DFT results

Sr2Pt4Ga3Sn (P-4m2), Cd substituting for Sn, 1 in 4 by r2SCAN meta-GGA → lattice constant a 4.460 Å, cell parameter along the c axis 10.35 Å, avg. dopant–NN distance (4 neighbors) 2.712 Å, change in cell volume per atom -0.092 %
TiPt5P (P4/mmm) by r2SCAN meta-GGA → electronic DOS in a window of about ±0.4 eV centered on the Fermi energy 0.584 states/eV per atom
cubic Ti₂Ni (Fd-3m) by PBEsol+DMFT → largest persistent d-electron local moment in the paramagnet 0.271 μ_B, maximum short-time (τ = 0) d-shell moment 1.666 μ_B
Mn2SnS6 (C2/m), neutral S vacancy (next to 1 Mn and 2 Sn), 27-atom cell by BEEF-vdW (remark: doubtful: the moment doesn't fit the electron count, so bands are partly filled on this k-mesh) → total magnetic moment per cell 17.75 μ_B, largest local magnetic moment (spin contribution) 3.439 μ_B
YSc4 (I4/m), (110) surface, 5.2 Å film by TM (remark: doubtful: it includes the strain energy of another functional's geometry) → surface energy σ 1.51 J/m²
monoclinic In₂Se₂S₃ (C2/m) by MS-PBEl → average electron effective mass 0.25 m0
gamma-tellurium dioxide(100), 4.3 Å film by MACE-MPA-0 (machine-learned potential) → surface energy σ 0.21 J/m²
rhombohedral BSiPN₄ (R3), neutral vacancy on the B sublattice, 56-atom cell by DFT (PBEsol) (remark: doubtful: the moment doesn't fit the electron count, so bands are partly filled on this k-mesh) → total magnetic moment per cell 2.834 μ_B, largest local magnetic moment (spin contribution) 0.370 μ_B